LaAgOS (No. 129) by r2SCAN => field gradient Vzz (O) 0.48 ×10²¹ V/m², field gradient's asymmetry (O) 0.00, quadrupole coupling size (O) 0.296 MHz, highest NQR line (O) 0.089 MHz, field gradient Vzz (S) 3.35 ×10²¹ V/m², field gradient's asymmetry (S) 0.00